Ni5Ge (No. 12)
functional: HSE06 hybrid DFT
remark: doubtful
ΔH_f: -0.20 eV atom⁻¹

ordered YTa0.5Nb0.5O4 (No. 5)
functional: r2SCAN meta-GGA
ΔH_f: -3.56 eV atom⁻¹

Zr4S5Se3 (Pm)
functional: r²SCAN+D3(BJ)-ATM+SOC
ΔH_f: -1.77 eV atom⁻¹

Cs2OsO2F4 (C2/m)
functional: DFT (PBEsol)
ΔH_f: -2.08 eV atom⁻¹

Co3Rh (No. 221)
functional: PET-OMat-S (machine-learned potential)
ΔH_f: 0.05 eV atom⁻¹

ordered ReAs1.5P2.5 (No. 1)
functional: r2SCAN meta-GGA
ΔH_f: -0.21 eV atom⁻¹

PbMg2CdZn2Se6 (No. 8)
functional: DFT (PBEsol)
ΔH_f: -0.74 eV atom⁻¹

Pt2AgGa2 (No. 164)
functional: DFT (PBEsol)
ΔH_f: -0.39 eV atom⁻¹

YZrAs (No. 129)
functional: HSE06 hybrid DFT
ΔH_f: -1.15 eV atom⁻¹

Cd2SnPbPSb3 (No. 1)
functional: HSE06 hybrid DFT
ΔH_f: -0.04 eV atom⁻¹

Ta5NbAs2P4 (No. 1)
functional: r2SCAN meta-GGA
ΔH_f: -0.90 eV atom⁻¹

ordered Sn0.5Ge0.125Si0.375 (No. 160)
functional: PET-OMat-S (machine-learned potential)
ΔH_f: 0.19 eV atom⁻¹